Computed values

When hydrolytic cleavage of the silicon–oxygen bond of the SiO2 model compound Si(OH)2F-OSi(OH)3 by H3O⁺ in aqueous acid (associative pathway, 4 additional explicit waters, etchant concentration 1 mol/L) is calculated with PBE0-D3(BJ)/SMD//B3LYP-D4 (remark: this method missed its lab check; the change with temperature is unreliable; probably too high, as the hydronium must stay beside the bond), the log10 of the Eyring rate per bond in s⁻¹ (80 °C, 1 mol/L of etchant) is 1.5 and the log10 of the Eyring rate per bond in s⁻¹ (160 °C, 1 mol/L of etchant) is 1.3.

We ran r2SCAN on diffusion of the pair of substitutional Ti and a vacancy on Al sites along the Σ3 (112)[1-10] symmetric tilt grain boundary in CsCl-type IrAl (remark: not checked against measurements) and found that its segregation energy from the same defect in bulk IrAl (negative if bound) is 0.05 eV.

When the O atom (of those within 4 Å) whose 1s level changes most at an O vacancy (charge +2) in amorphous InGaZnO_x (In/Ga/Zn molar ratio 1/4/1) is calculated with LAK with a full core hole on r2SCAN geometries (remark: such values missed their lab check; a learned potential made the glass; most sites include a lasting rearrangement of the glass), the onset of the O K-edge absorption (where the cross-section reaches 0.25 Mb, with 1 eV broadening, calibrated to ZnO's measured peak, mean over 34 sites) is 532.13 eV, the onset of the O K-edge absorption (where the cross-section reaches 0.25 Mb, with 1 eV broadening, calibrated to ZnO's measured peak, lowest of 34 sites) is 531.13 eV, the onset of the O K-edge absorption (where the cross-section reaches 0.25 Mb, with 1 eV broadening, calibrated to ZnO's measured peak, highest of 34 sites) is 533.27 eV, the scatter (1σ) of the onset of the O K-edge absorption (over 34 sites) is 0.55 eV, the onset of the O K-edge absorption (where the cross-section reaches 0.25 Mb, with 1 eV broadening, calibrated to ZnO's measured peak, mean over the 4 sites where it's bonded to 2 Ga and 1 Zn) is 532.01 eV and the onset of the O K-edge absorption (where the cross-section reaches 0.25 Mb, with 1 eV broadening, calibrated to ZnO's measured peak, mean over the 11 sites where it's bonded to 3 Ga) is 532.47 eV.

We ran HSE06 on r2SCAN+rVV10 geometries on Cd-doped γ-InSe (space group R3m), 3.12% Cd on the In sublattice, 5.3×10²⁰ cm⁻³ (3D bulk layered phase, charge-neutral ordered dopants, site bonded to 3 Se and 1 In, lower half of its layer along z, undoped r2SCAN+rVV10 cell, 3m dopant site, no spin-orbit) (remark: this method missed its lab check; another form is close in energy, and other methods may prefer it) and found that its rise of the absorption edge (undoped host with as many holes in rigid bands) is 0.624 eV, its optical effective mass (undoped host with as many holes in rigid bands) is 0.529 m_e and its unscreened plasma energy (undoped host with as many holes in rigid bands) is 1.18 eV.

We ran RPBE//rev-vdW-DF2 on the surface reaction cyclo[CH(SiI)CHCHCHCH]* → cyclo[CH(Si)CHCHCHCH]* + I* over the Si-terminated (110) plane of Mo5Si3 (remark: a bond is so stretched that an adsorbate may be little more than its pieces; the barrier may be far too high, as the path may not begin at the reactant's lowest pose) and found that its activation barrier from the adsorbed reactant is 0.24 eV.

When the reaction MoCp(CO)2(NO)* + H* → Mo(CO)2(NO)* + CpH* on Mo(111) is calculated with RPBE//rev-vdW-DF2 (remark: an adsorbate's ring lies on the surface, and has nearly left its metal; the saddle is only one stage's, and another may be higher; DFT didn't follow the whole path), the activation barrier from the separately adsorbed reactants is 1.69 eV.

When an O atom (bonded to 2 Ga and 1 Zn; 3.78 Å from the defect) at interstitial H (charge -1; as a hydroxyl; nearest metals Zn at 2.4 Å, Zn at 2.4 Å, Zn at 2.6 Å, Zn at 2.7 Å and Zn at 3.2 Å) in a-Ga-Zn-O (cation ratio Ga:Zn = 1:1) is calculated with HSE06 on r2SCAN geometries (remark: such values missed their lab check; a learned potential made the glass; metals trap two of the electrons; includes a lasting rearrangement of the glass), the quadrupole coupling C_Q of ¹⁷O is 6.07 MHz.

When the transition state of sulfur in-diffusion at the Si–Ti-terminated TiSi(210) surface (axes b < c < a, 1.0 S atoms/nm², between its most stable site on the surface and that up to 2.15 Å deep) is calculated with rev-vdW-DF2 (remark: the saddle leads to a state with a displaced host atom), the height of S above the clean surface's top atoms is -1.36 Å, the distance from S to the nearest Ti is 2.21 Å, the distance from S to the nearest Si is 2.46 Å and the Bader charge of S is -1.23 e.

When the decomposition of chemisorbed or physisorbed Hf(NH3)F2 to surface-bound Hf(NH2)F2 and H on Hf/N-terminated HfN(100) is calculated with r2SCAN+rVV10//rev-vdW-DF2 (remark: this method puts whole depositions too far uphill), the reaction energy (each species adsorbed separately) is -1.25 eV.

We ran PBEsol on non-polar orthorhombic (Pbcn) HfO2 with La on 6.25% of the cation sites and H on 3.12% of the anion sites (stress-free, one quasi-random Hf30La2O62H2 cell) (remark: not checked against measurements) and found that its energy relative to the polar Pca21 phase is 65.0 meV per formula unit.

When a trimethylindium molecule adsorbed on the bare (100) surface of TaC (not dissociated, surface concentration 0.78E14 cm-2) is calculated with r2SCAN+rVV10, the net Bader charge on the adsorbate is -0.12 e and the work function change on adsorption is -0.11 eV.

We ran r2SCAN+rVV10 on the reaction Ga-O-H* + GaMe3 → Ga-O-GaMe2* + CH4 (next cycle's ligand exchange; following O-H* + GaMe3 → O-GaMe2* + CH4 and then O-GaMe2* + H2O → O-GaMe(OH)* + CH4 and then O-GaMe(OH)* + H2O → O-Ga(OH)2* + CH4; the grafted Ga is bonded to one O and one OH of the surface) on α-cristobalite SiO2(101) with a single-silanol density of 4.9 nm⁻² (slab area 1.63 nm² per cell) (remark: the starting surface has a lower form) and found that its zero-point correction to the activation barrier (from the adsorbed state) is -0.11 eV, its zero-point correction to the transition-state energy (relative to the separated reactants) is -0.06 eV, its zero-point correction to the adsorption energy before reaction is 0.05 eV and its zero-point correction to the reaction energy (from the separated reactants to the separated products) is 0.04 eV.

We ran PBEsol on r2SCAN geometries on Sb on Al's site in TiAlN2 (I41/amd) (an ordered alloy) (remark: not checked against measurements) and found that its solution energy (against bulk Sb and bulk Al) is 7.04 eV.

When a freestanding 1.24 nm thick membrane with (100) surface orientation, made of Nb3Al (triniobium aluminide) (#223) (slab of 9 atomic layers with two Al/Nb-terminated surfaces, conduction at 300 K along the in-plane <100> axis of higher conductivity) is calculated with PBEsol + non-self-consistent spin-orbit coupling on rescaled r2SCAN geometries (remark: not checked against measurements; functionals differ widely on its moments), the ballistic conductance per width is 7.78 G₀/nm, the ballistic conductance per cross-sectional area is 0.491 ×10¹⁵ S/m², the ratio to the bulk's ballistic conductance per area is 0.544 and the ratio to the bulk's conductivity (at the same constant relaxation time) is 0.387.

When CHCCHCHO* → CCHCHO* + CH* on Pt(111) is calculated with rev-vdW-DF2 (remark: the saddle has no imaginary mode on a rigid slab), the C-C distance in the transition state (breaking bond) is 1.90 Å, the net Bader charge on the adsorbate in the transition state is -0.45 e and the zero-point correction to the forward barrier is -0.05 eV.

When the band of the bend of SiH bonded to three Si (8 modes per cell) at the reacting site after the step BCl3(g) → BCl2* + Cl* (at two bonded surface atoms (bare Si and bare Si)) on otherwise H-covered Si(110) (1.3 nm² cell) is calculated with r2SCAN+rVV10 (remark: not checked against measurements; the product may have lower forms), the infrared intensity (per cell, field normal to the surface) is 4.9 km/mol.

When a Zn atom (bonded to 4 O at 1.96 to 2.07 Å) in amorphous In-Ga-Zn oxide (In:Ga:Zn = 1:1:4) (defect-free, quenched sample 6) is calculated with r2SCAN (remark: such values missed their lab check; a learned potential made the glass), the quadrupole coupling C_Q of ⁶⁷Zn is 13.3 MHz and the field-gradient asymmetry η is 0.24.

We ran r2SCAN+rVV10 on a vacant O site near the interface of (001)-oriented monoclinic HfO2 on amorphous SiO2 (0.5 Å into the monoclinic HfO2 from interface 2, total charge 0, reaction: the O vacancy + H2 → 2 H on its cations) (remark: one path at one site in one model; not checked against measurements) and found that its energy of the transition state relative to the neutral site alone and H2 in the gas is 1.34 eV and its energy of the final state relative to the neutral site alone and H2 in the gas is -1.17 eV.

When a C atom (bonded to 3 H and N; one of 2 alike) of intact adsorbed SiH3(NMe2) on clean AlN(10-10) (surface coverage 1.08 nm⁻²) is calculated with r2SCAN+rVV10 (remark: at best metastable, as a reacted form is lower), the shortest bond length C-H is 1.09 Å, the longest bond length C-H is 1.10 Å, the bond length C-N is 1.49 Å and the height above the adsorbate-free surface's top heavy atom is 2.6 Å.

When one Ar atom on free-standing pristine monolayer InSe (at the transition state for permeation) is calculated with r2SCAN+rVV10, the widening of the opening (mean in-plane move of the nearest In atoms away from the guest) is 0.32 Å and the widening of the opening (mean in-plane move of the nearest Se atoms away from the guest) is 0.44 Å.

When an O atom (bonded to 3 In and 1 Zn; 3.96 Å from the defect) at interstitial H (charge -1; as a hydroxyl; nearest metals Ga at 2.7 Å, Zn at 2.7 Å, In at 2.8 Å, In at 3.0 Å and In at 3.2 Å) in amorphous InGaZnO_x (In/Ga/Zn molar ratio 10/1/1) is calculated with LAK on r2SCAN geometries (remark: such values missed their lab check; a learned potential made the glass; it may ionize in a larger cell; metals trap two of the electrons, and in HSE06 such forms are almost never as stable as charge +1; includes a lasting rearrangement of the glass), the quadrupole coupling C_Q of ¹⁷O is -1.26 MHz.

We ran r2SCAN on a periodically ordered alloy containing 1 Ge_Ga per 8 Ga lattice sites in GaN (gallium(III) nitride) (#186) (hexagonal wurtzite, P3m1-symmetric Ga7GeN8 simulation cell with no net charge) and found that its mean lattice constant a (of the host's cell) is 3.206 Å and its mean lattice constant c (of the host's cell) is 5.245 Å.

We ran ωB97M-V//ωB97X-D3(BJ) on the gas-phase dissociative ionization e⁻ + LaH(tBu)2 → La(tBu)2⁺ + H + 2 e⁻ (remark: not checked against measurements) and found that its thermochemical threshold energy at 0 K is 7.46 eV.

We ran DD-PBE0 on a-In-Ga-Zn-O (In:Ga:Zn = 2:1:1) containing an Cl_i defect (at a site where it rests at charge -1 as a chloride ion, with Cl bonded to Zn at 2.42 Å, In at 2.55 Å, Zn at 2.69 Å, Fermi level at the conduction band minimum, against ½Cl2) (remark: a learned potential made the glass; not checked against measurements; one site in one model) and found that its formation energy (charge -1) is -1.36 eV.

When F⁻-induced Si–Ge bond scission in the SiGe model cluster Si(GeH3)(OH)2-GeH3 in water (associative pathway, 6 additional explicit waters, etchant concentration 1 mol/L) is calculated with LC-ωPBE-D3(BJ)/SMD//B3LYP-D4 (remark: this method missed its lab check; the change with temperature is unreliable; ωB97M-V's barriers for Ge and SiGe are far above those from measured etch rates), the log10 of the Eyring rate per bond in s⁻¹ (80 °C, 1 mol/L of etchant) is 4.4.

When an ordered monolayer of the amine C18H39N (R-NH2 → RNH2*, R = octadecyl) on clean tantalum (110) surface (packing density 5.21 molecules/nm², 2 per supercell) is calculated with BEEF-vdW on rev-vdW-DF2 geometries (remark: this kind of calculation missed its lab check; such changes were mostly too negative), the change in work function on coating is -3.04 eV.

We ran LC-ωPBE-D3(BJ)/SMD//B3LYP-D4 on hydrolytic cleavage of the silicon–oxygen bond of the SiO2 model compound SiF3-OSiH3 by H3O⁺ in aqueous acid (microsolvated with 1 extra H2O, 1 mol·L⁻¹ etchant, associative (via adduct)) (remark: this method missed its lab check; the change with temperature is unreliable; with so few waters the barrier may be far off) and found that its log10 of the Eyring rate per bond in s⁻¹ (80 °C, 1 mol/L of etchant) is -4.5 and its log10 of the Eyring rate per bond in s⁻¹ (160 °C, 1 mol/L of etchant) is -2.9.

When Mo-site Mn at the symmetric tilt grain boundary with (112) boundary plane and [1-10] tilt axis in C11b MoSi2 (solute coverage of one atom per 0.82 nm²) is calculated with PBEsol (remark: not checked against measurements), the segregation energy from a substitutional site in bulk MoSi2 (negative if bound) (most stable site) is -0.22 eV.

When 2H-phase MoS2 (P63/mmc) with 2.08% Br-for-S substitution (dopant concentration 7.7×10²⁰ cm⁻³) (bulk layered crystal, periodic neutral dopants, undoped r2SCAN+rVV10 lattice, site symmetry 3m, no SOC) is calculated with HSE06 on r2SCAN+rVV10 geometries (remark: not checked against measurements; another form is close in energy, and other methods may prefer it; its carriers are neither clearly free nor bound), the shift on doping of the lowest level into which the conduction band edge splits (majority spin) is -0.501 eV, the spectral weight of the lowest level into which the conduction band edge splits (majority spin) is 15 %, the shift on doping of the second-lowest level into which the conduction band edge splits (majority spin) is -0.056 eV, the spectral weight of the second-lowest level into which the conduction band edge splits (majority spin) is 52 %, the shift on doping of the third-lowest level into which the conduction band edge splits (majority spin) is 0.022 eV and the spectral weight of the third-lowest level into which the conduction band edge splits (majority spin) is 26 %.

We ran HSE06 (partly with r2SCAN force constants) + T-matrix and Boltzmann transport on zinc on the gallium site (Zn_Ga) in corundum-type gallia (charge state +1, 2 unpaired electrons, free-carrier scattering neglected, defect concentration 1 × 10²⁰ cm⁻³, directionally averaged) (remark: the same calculation in r2SCAN missed its lab check on dopants that give free carriers; leaves out scattering by the defect's spin or reorientation; the change in the bonds probably reaches beyond the atoms calculated) and found that its lattice thermal conductivity at 300 K (with only the defect's mass change) is 14.7 W/(m K).

When an O atom (bonded to 4 In; 3.20 Å from the defect) at an O vacancy (charge +2; the missing O was bonded to 3 In and 1 Zn; nearest metals Zn at 2.1 Å, In at 2.2 Å, In at 2.4 Å, In at 2.6 Å and In at 3.5 Å) in amorphous InGaZnO_x (In/Ga/Zn molar ratio 2/1/3) is calculated with r2SCAN (remark: such values missed their lab check; a learned potential made the glass; includes a lasting rearrangement of the glass), the quadrupole coupling C_Q of ¹⁷O is -2.45 MHz and the field-gradient asymmetry η is 0.48.

When an ordered monolayer of the amine C4H11N (R-NH2 → RNH2*, R = butyl) on clean ruthenium (10-10) surface is calculated with BEEF-vdW on rev-vdW-DF2 geometries (remark: this kind of calculation missed its lab check), the packing density with the lowest energy per molecule (out of 3.49 and 4.36) is 3.49 molecules/nm².